Computed values

compound & symmetry & system & measured & method & remark & result \\
\hline
RbLi2PSe4 & I-42m & - & - & r2SCAN+rVV10 & - & E$_{form}$ -0.95 eV/atom \\
aragonite CaCO3 & Pnma & - & - & HSE06 with spin-orbit coupling where it matters, over all directions & - & average electron effective mass 1.02 m_0 \\
Sr2Zn3As2O2 & I4/mmm & - & - & r2SCAN+rVV10 & - & mean atomic volume 17.3 A^3/atom \\
AgIn$_3$Sb$_2$Te$_2$ & Cmm2 & - & - & r2SCAN+rVV10 & - & net magnetic moment μ 0.00 μ_B/atom \\
HfZrO & P3m1 & - & - & r2SCAN meta-GGA & - & mass density 10.08 g/cc; decomposition energy ΔE$_d$ (compound minus competing phases) 72 meV per atom; E$_{coh}$ 6.85 eV/atom; density of states at the Fermi energy 0.24 per eV per atom \\
Ca$_6$GeO$_8$ & Fm$\bar{3}$m & - & - & r2SCAN meta-GGA & - & bulk modulus K 116 GPa \\
CdSb2 & P-3m1 & - & - & r2SCAN+rVV10 & - & mass density 7.13 g/cc; decomposition energy ΔE$_d$ (compound minus competing phases) 108 meV per atom; E$_{coh}$ 2.25 eV/atom; density of states at the Fermi energy 0.41 per eV per atom \\
Bi$_4$InTe$_7$ & P$\bar{3}$m1 & - & - & r2SCAN+rVV10 & - & E$_{form}$ -0.28 eV/atom \\
Sc$_4$GaTe & Pnma & - & - & r2SCAN+rVV10 & - & mass density 4.74 g/cc; decomposition energy ΔE$_d$ (compound minus competing phases) 15 meV per atom; E$_{coh}$ 4.48 eV/atom; density of states at the Fermi energy 0.61 per eV per atom \\
Hf$_3$AlN & Cmcm & - & Hf3AlN (phase not stated): shear modulus = 100 GPa (ceramic), Young's modulus = 246 GPa (ceramic) & r2SCAN meta-GGA & - & G 108 GPa; Young's modulus 264 GPa \\
Sr2Ir3O8 & C2/m & (100) surface & - & r2SCAN meta-GGA & - & ionization potential (IP) 2.03 eV \\
chalcopyrite ZnSnP2 & I-42d & (110) surface & - & r2SCAN meta-GGA & on (110), nearest to P and Sn & ΔE‡_diss from H$_2$(g) (r²SCAN) 0.502 eV; r2SCAN transition-state energy for H$_2$ dissociation 0.50 eV \\
WCoB & Pnma & - & - & r2SCAN meta-GGA & - & G 215 GPa; Young's modulus 536 GPa \\
CuCd$_2$AlTe$_4$ & I$\bar{4}$2m & - & - & r2SCAN meta-GGA & - & mean atomic volume 31.1 A^3/atom \\
SnGe$_4$O$_9$ & C2 & - & - & HSE06 hybrid DFT & - & mean atomic volume 12.9 A^3/atom \\
Hf5Zr3N2 & Ibam & (021) surface & - & r2SCAN meta-GGA & on (021), O nearest to Hf and Zr, H to Hf & r2SCAN E$_{act}$ for H$_2$O_ads dissociation 0.00 eV; r2SCAN transition-state energy for H$_2$O dissociation -0.838 eV \\
CsNa2AuS2 & Pnnm & Ga on Na's site & - & the study of a defect in HSE06 (with r2SCAN+rVV10's lattice and size correction) & - & depth of the defect donor level from the conduction band edge (HSE06 hybrid functional) 1.76 eV; deepest defect level from the nearest band edge (HSE06) 1.42 eV \\
cubic TmRh3B (310) surface & No. 221 & - & - & r2SCAN meta-GGA & - & surface formation energy 2.43 J/m2 \\
NdAuGa$_3$ & I4mm & (213) surface plane & - & r2SCAN meta-GGA & - & surface formation energy 1.12 J/m2 \\
AgCu$_2$SbS$_4$ & I$\bar{4}$2m & - & - & the study of doping limits (r2SCAN, against HSE06's band edges) & - & n-type doping limit below the conduction band minimum 0.03 eV; p-type pinning level E$_{pin}$ − E$_{VBM}$ -0.72 eV; minimum of the electron and hole doping limits -0.72 eV \\
Ba$_2$Zr$_7$O$_{16}$ & R$\bar{3}$ & - & - & HSE06 hybrid DFT & - & calculated direct gap E$_g$^dir 5.69 eV; mass density 5.95 g/cc; decomposition energy ΔE$_d$ (compound minus competing phases) 29 meV per atom \\
AcSb & Fm$\bar{3}$m & (100) surface plane & - & r2SCAN meta-GGA & - & surface formation energy 0.52 J/m2 \\
TlInS$_2$-III & - & (10$\bar{1}$0) surface plane & - & r2SCAN+rVV10 & - & ionisation energy I at the semilocal level 4.50 eV; semi-local DFT electron affinity (EA) 4.05 eV \\
Bi$_2$TeS$_2$ & R3m & - & - & HSE06 hybrid DFT & - & calculated band-gap energy 0.96 eV \\